First-principles data

r2SCAN meta-GGA run on cubic BaCaIr4 (F-43m), (331) facet finished: surface energy = 1.23 J/m2
r2SCAN meta-GGA run on tetragonal Sc2PdGa8 (P4/mmm), (112) facet finished: surface energy = 0.95 J/m2
r2SCAN meta-GGA run on rhombohedral Cs3Hf3Ge3TaO16 (R3m), (10-11) facet finished: surface energy = 0.70 J/m2
r2SCAN meta-GGA run on monoclinic Nb5TcNi2B6 (Cm), (10-2) facet, no spin finished: surface energy = 3.42 J/m2
r2SCAN meta-GGA run on orthorhombic Gd2Mn2Ni5Cu3 (Cmcm), (221) facet finished: surface energy = 1.83 J/m2
r2SCAN meta-GGA run on cubic Li2ZnGa (F-43m), (111) facet finished: surface energy = 0.70 J/m2
r2SCAN meta-GGA run on cubic LaPd4Au (F-43m), (311) facet finished: surface energy = 1.37 J/m2
r2SCAN meta-GGA run on SiTe2 (Ibam), (110) surface finished: surface energy = 0.04 J/m2
r2SCAN meta-GGA run on hexagonal Hf4InGaC2 (P-6m2), (0001) facet finished: surface energy = 1.84 J/m2
r2SCAN meta-GGA run on Ca3N2 (Ia-3), (332) surface (remark: may be polar) finished: surface energy = 0.89 J/m2
r2SCAN meta-GGA run on cubic Sc3AlO (Pm-3m), (111) facet finished: surface energy = 1.44 J/m2
r²SCAN+rVV10 run on rhombohedral AlGe8As (R3m), (0001) facet (remark: may be polar) finished: surface energy = 1.32 J/m2